Computed values

| Formula | Space group | Case | Theory | Remark | Result |
|---|---|---|---|---|---|
| nickel monoaluminide (NiAl) | No. 221 | vacancy-mediated antimony diffusion, initial configuration Sb on Ni site plus V(Ni), ground-state pair has Sb shifted to the Al site | r²SCAN | this method missed its lab check; may not be converged with the cell's size; an upper bound | Ea for diffusion at constant cv 1.84 eV |
| missing O atom near the interface of an Al2O3 film on In0.5Ga0.5As(110) | - | 0.3 Å into the amorphous Al2O3 from interface 1, the upper (110) face of In0.5Ga0.5As against Al2O3, total charge +1, reaction: H in the O vacancy → the vacancy + H on a nearby anion | r²SCAN | one path at one site in one model; may include a change elsewhere in the stack; more than one step, with one saddle converged; the products have a lower arrangement; only H's modes are counted; not checked against measurements | ΔZPE of the forward barrier for H -0.090 eV; zero-point energy of the transition state minus that of the reactant state, with deuterium -0.063 eV; zero-point energy correction to the reverse barrier for hydrogen -0.121 eV; ΔZPE of the reverse barrier with deuterium -0.085 eV; reaction ZPE change, products minus reactants, with ¹H 0.031 eV; zero-point vibrational energy (ZPVE) correction to the energy of reaction, deuterium case 0.022 eV |